LDA predicts that MoV6 [R-3, no. 148] (ε_biax = -3% in the (0001) plane) has a density of states N(E) averaged over approximately E_F ± 0.2 eV of 1.389 states/eV per atom.
optB88-vdW predicts that CMoNTa [Pmn21, no. 31] (with the lattice vectors of TaNbCN) has a density of states N(E) averaged over approximately E_F ± 0.2 eV of 0.460 states/eV per atom.
r2SCAN predicts that Ag3Al2Cu [Pm, no. 6] has a density of states N(E) averaged over approximately E_F ± 0.2 eV of 0.211 states/eV per atom, an orientationally averaged unscreened plasma frequency of 7.209 eV and an orientationally averaged ρλ figure of merit of 11.62 10⁻¹⁶ Ω m².
PBEsol predicts that CuLiTi4 [Cmmm, no. 65] (with the lattice vectors of Zr4LiCu) has a density of states N(E) averaged over approximately E_F ± 0.2 eV of 0.906 states/eV per atom.
r2SCAN gives AgPd [I41/amd, no. 141] a density of states N(E) averaged over approximately E_F ± 0.2 eV of 0.287 states/eV per atom, an orientationally averaged unscreened plasma frequency of 4.809 eV, an intraband plasma energy for polarisation parallel to the basal plane of 4.903 eV, a ħω_p,c of 4.614 eV, an orientationally averaged ρλ figure of merit of 17.51 10⁻¹⁶ Ω m² and an in-plane ρλ product of 17.35 10⁻¹⁶ Ω m².
HSE06 gives BaSc2Y [P4/mmm, no. 123] a density of states N(E) averaged over approximately E_F ± 0.2 eV of 1.476 states/eV per atom and a mean Fermi velocity ⟨v_F⟩ of 1.981 10⁵ m/s.
HSEsol gives AgAl4 [R-3m] (+2% uniaxial strain along [11-20]) a density of states N(E) averaged over approximately E_F ± 0.2 eV of 0.271 states/eV per atom, a strain energy of 3.553 meV/atom and a σ_uniaxial (tensile > 0) of 3.213 GPa.
PBEsol gives Ga2La3 [I4/mmm, no. 139] (under biaxial strain of +3% in the (001) plane, other dimensions fixed) a density of states N(E) averaged over approximately E_F ± 0.2 eV of 1.210 states/eV per atom, a strain energy of 14.54 meV/atom and an average in-plane stress (σ_xx + σ_yy)/2 (tensile > 0) of 2.692 GPa.